r2SCAN+rVV10 gives monoclinic As4Te3S3 (P21/m, no. 11) a shear modulus of 9 GPa and a Young's modulus of 25 GPa.